Within DFT-PBEsol, CaCuRuSi2 in I-4m2 is found to have an electronic DOS in a window of about ±0.2 eV centered on the Fermi energy of 0.549 states/eV per atom, a Hill-averaged shear modulus GH of 61.65 GPa, a VRH Young's modulus of 157.7 GPa, a c11 of 182.8 GPa, a c12 of 74.70 GPa and a c13 of 91.59 GPa. HfZrPt2Ga4 in Amm2 (pressure: 4 GPa) was studied in MACE-MPA-0 (machine-learned potential), where its lowest Γ-point phonon frequency excluding acoustic modes (imaginary reported as negative) equals 74.22 cm^-1. Within rev-vdW-DF2, In2AlGaSe6 in P1 (remark: doubtful: it includes the strain energy of another functional's geometry) is found to have a formation energy referenced to the Cc phases of InGaSe3 and InAlSe3 of 0.419 meV/atom. Ba2SnGe in Amm2 was studied in DFT (r2SCAN), where its volume equals 36.6 Å^3/atom. Al5PBi2Sb2 in R3m was studied in HSE12s, where its theoretical band gap equals 0.40 eV. Within optPBE-vdW, osbornite (titanium nitride) (biaxially strained by +0.5% in the (001) plane) is found to have an electronic DOS in a window of about ±0.2 eV centered on the Fermi energy of 0.444 states/eV per atom, an avg. Fermi velocity vF of 6.708 10⁵ m/s, a ħω_p (directional average) of 7.442 eV, a bare in-plane plasma frequency ωp,ab of 7.415 eV, a c-axis Drude plasma frequency of 7.497 eV and a product of resistivity and electron mean free path, averaged over directions of 6.166 10⁻¹⁶ Ω m². Measurements on unstrained TiN (Fm-3m) find a plasma energy of 7 eV. Within hybrid DFT (HSE06), Ga7As5Sb2 in I-4m2 is found to have a theoretical minimum direct band gap of 0.867 eV. Ge3TiO8 in P2/m was studied in DFT-PBEsol, where its volume equals 9.7 Å^3/atom. Within DFT (r2SCAN), LiCaRuGa3 in R3m (biaxially strained by -0.75% in the (0001) plane) is found to have a volume of 17.3 Å^3/atom. K3AuS2 in R-3c was studied in DFT (r2SCAN), where its formation energy equals -1.15 eV/atom. Within hybrid DFT (HSE06), Sr2InTaO6 in Fm-3m (lattice fixed to that of Sr2FeTaO6) is found to have a ⟨dNN⟩ of 2.116 Å and an avg. NN distance at the In site (6 neighbors) of 2.045 Å. MgZn4O5 in I-4 was studied in DFT (r2SCAN), where its cell length a equals 7.198 Å, its lattice parameter c equals 4.553 Å, its ρ equals 5.150 g/cm3 and its ⟨dNN⟩ equals 1.967 Å. SrRh2Sn2 in I4/mmm (on the lattice of SrAg2Sn2) was studied in WC, where its electronic DOS in a window of about ±0.2 eV centered on the Fermi energy equals 0.783 states/eV per atom. Within DFT (r2SCAN), Cs2ThAu2Te4 in C2/m (remark: doubtful) is found to have a reciprocal of the direction-averaged inverse hole effective mass of 0.393 m_e. Within hybrid DFT (HSE06), Al5P2AsBi2 in I-4m2 (lattice fixed to that of Al5P2AsSb2) is found to have a theoretical minimum direct band gap of 0.890 eV. YScF6 in Fm-3m was studied in mBEEF (remark: doubtful), where its reciprocal of the direction-averaged inverse hole effective mass equals 4.209 m_e. Hf2Ga in I4/mcm was studied in DFT (r2SCAN), where its bulk resistivity at room temperature equals 36.3 μΩ·cm. Within TPSS, ZrNiCuAl in F-43m (biaxially strained by +1.5% in the (001) plane) is found to have a volume of 14.6 Å^3/atom. Within WC, Au3In in Pm-3m is found to have an electronic DOS in a window of about ±0.2 eV centered on the Fermi energy of 0.314 states/eV per atom and an avg. Fermi velocity vF of 11.91 10⁵ m/s. BaIn2O4 in P6_322 was studied in DFT (LDA), where its formation energy equals -2.03 eV/atom. ScRhPtIn in I-4m2 was studied in r²SCAN+SOC, where its electronic DOS in a window of about ±0.2 eV centered on the Fermi energy equals 0.274 states/eV per atom and its avg. Fermi velocity vF equals 7.185 10⁵ m/s. CuAl in P2/m was studied in DFT-PBEsol (remark: doubtful: the cells may differ in a second way, such as a distortion that only some of them made, so their differences needn't come from the stated change), where its highest phonon frequency at q = 0 for the cell used in the calculation equals 348.1 cm^-1. Within DFT-PBEsol, BaSrNF in R3m is found to have a theoretical band gap of 1.86 eV. Within PET-OMat-S (machine-learned potential), VWRhPt in Pmmm ([100]–[001] shear strain: +3%) is found to have a strain energy of 6.541 meV/atom and a shear stress τ of 4.818 GPa. Sc3GaO in Pm-3m was studied in PET-OMAD-S (machine-learned potential), where its Hill-averaged shear modulus GH equals 63.60 GPa, its VRH Young's modulus equals 159.2 GPa, its c11 equals 201.8 GPa, its c12 equals 59.12 GPa, its c44 equals 58.92 GPa and its ν (Hill average) equals 0.251. Ti6AlIn2N3 in C2/m was studied in hybrid DFT (HSE06), where its theoretical band gap equals 0.00 eV. Rb2VF4 in I4/mmm (biaxially strained by -1% in the (001) plane) was studied in DFT (r2SCAN), where its magnetic moment per atom equals 0.00 Bohr magnetons per atom. MgPb2SnSe4 in C2/m (at 1 GPa) was studied in DFT (r2SCAN) (remark: without LO-TO splitting), where its highest Γ-point phonon frequency equals 199 cm^-1. InGa4P5 in I-4m2 was studied in PET-OMat-S (machine-learned potential), where its formation energy equals -0.37 eV/atom. Al5As2Sb3 in I-4m2 was studied in DFT-PBEsol, where its lowest Γ-point phonon frequency excluding acoustic modes (imaginary reported as negative) equals 52.00 cm^-1. NbPtAl2 in P4/mmm (under uniaxial strain of -1.5% in the [001] direction) was studied in SCAN (remark: doubtful: it relaxed to a cell whose proportions differ from the given one's by over 8%), where its volume equals 15.2 Å^3/atom. Gd2Mn2Si5Ge in Amm2 was studied in hybrid DFT (HSE06), where its magnetic moment per atom equals 1.93 Bohr magnetons per atom.